With transition-state theory on r2SCAN+rVV10, we obtain for the reaction N-Zr(C5H5)(NH2)(NMe2)* + NH3 → N-Zr(C5H5)(NH2)2* + HNMe2 (co-reactant's ligand exchange; following N-H* + ZrCp(NMe2)3 → N-Zr(C5H5)(NMe2)2* + HNMe2 and then N-Zr(C5H5)(NMe2)2* + NH3 → N-Zr(C5H5)(NH2)(NMe2)* + HNMe2; the grafted Zr is bonded to one NH of the surface) on β-Si3N4(0001) surface with 6.0 NH2/nm² and 6.0 NH/nm² (lateral cell size 1.50 nm²) (remark: this method missed its lab check on barriers) a base-10 logarithm of the forward reaction rate (s⁻¹ per vacant site) for the gaseous reactant at 1 Torr and 100 °C of -3.7, a base-10 logarithm of the forward reaction rate (s⁻¹ per vacant site) for the gaseous reactant at 1 Torr and 200 °C of -2.4, a base-10 logarithm of the forward reaction rate (s⁻¹ per vacant site) for the gaseous reactant at 1 Torr and 300 °C of -1.5, a base-10 logarithm of the forward reaction rate (s⁻¹ per vacant site) for the gaseous reactant at 1 Torr and 400 °C of -0.8, a log10(k/s⁻¹) from the adsorbed state at 100 °C of 1.6 and a log10(k/s⁻¹) from the adsorbed state at 200 °C of 3.9. Calculations on the reaction GeH4(g) + Cl* → GeH3* + HCl(g) (exchange with a surface group; the two bonds swap partners) at a surface Ge atom on Ge(001)-2x1:Cl (lateral cell area of 2.56 nm²) with transition-state theory on HSE06-D3(BJ)//r2SCAN+rVV10 (remark: not checked against measurements) yield a log₁₀ of the rate of crossing the barrier from the gas, per free site, in s⁻¹, at p = 1 Torr and T = 300 °C of -7.8, a log₁₀ of the rate of crossing the barrier from the gas, per free site, in s⁻¹, at p = 1 Torr and T = 400 °C of -6.2, a log₁₀ of the rate of crossing the barrier from the gas, per free site, in s⁻¹, at p = 1 Torr and T = 500 °C of -5.0 and a log10(k/s⁻¹) from the adsorbed state at 300 °C of -0.1. With transition-state theory on r2SCAN+rVV10, we obtain for the reaction O-SnMe(NMe2)2* + O3 → O-Sn(NMe2)2(OOOMe)* (oxidant's insertion; following O-H* + SnMe(NMe2)3 → O-SnMe(NMe2)2* + HNMe2; the grafted Sn is bonded to one O of the surface) on α-cristobalite SiO2(101) with single silanols (one OH per surface Si) at 4.9 per nm² (lateral cell area of 1.63 nm²) (remark: not checked against measurements; a spin crossing wasn't calculated; a structure isn't fully relaxed; its electronic state is in doubt; one determinant describes ozone poorly) a log₁₀ of the rate of crossing the barrier from the gas, per free site, in s⁻¹, at p = 1 Torr and T = 300 °C of 3.4 and a log₁₀ of the rate of crossing the barrier from the gas, per free site, in s⁻¹, at p = 1 Torr and T = 400 °C of 3.2. With transition-state theory on r2SCAN+rVV10, we obtain for the reaction Si-H* + TaCl5 → Si-Cl* + TaHCl4 (ligand's swap with surface hydrogen) on H:Si(100)-2×1 with both atoms of every dimer singly terminated (lateral cell size 1.18 nm²) (remark: not checked against measurements) a base-10 logarithm of the forward reaction rate (s⁻¹ per vacant site) for the gaseous reactant at 1 Torr and 100 °C of -4.4, a base-10 logarithm of the forward reaction rate (s⁻¹ per vacant site) for the gaseous reactant at 1 Torr and 200 °C of -3.4, a base-10 logarithm of the forward reaction rate (s⁻¹ per vacant site) for the gaseous reactant at 1 Torr and 300 °C of -2.8, a base-10 logarithm of the forward reaction rate (s⁻¹ per vacant site) for the gaseous reactant at 1 Torr and 400 °C of -2.3, a log10(k/s⁻¹) from the adsorbed state at 100 °C of -1.8 and a log10(k/s⁻¹) from the adsorbed state at 200 °C of 1.2. Calculations on the etch step (*Ge)2(*SiH)Ge• + CHF3(g) → (*Ge)2(*SiH)GeF + CHF2(g) (the dangling bond taking F from CHF3) on (100) surface of Si0.5Ge0.5 in the 2×1 reconstruction with one H at each end of every dimer (1.22 nm² slab model) with transition-state theory on HSE06-D3(BJ)//r2SCAN+rVV10 (remark: this method missed its lab check on barriers; one random arrangement of the alloy; semilocal DFT tends to lower or remove radicals' barriers) yield a base-10 logarithm of the reaction rate in s⁻¹ per unoccupied site, starting from the gaseous reactant at 1 Torr and 25 °C of -22.5, a base-10 logarithm of the reaction rate in s⁻¹ per unoccupied site, starting from the gaseous reactant at 1 Torr and 250 °C of -11.4, a base-10 logarithm of the reaction rate in s⁻¹ per unoccupied site, starting from the gaseous reactant at 1 Torr and 600 °C of -5.3, a log10(k/s⁻¹) for barrier crossing from the adsorbed state at 25 °C of -14.5 and a log10(k/s⁻¹) for barrier crossing from the adsorbed state at 250 °C of -2.7.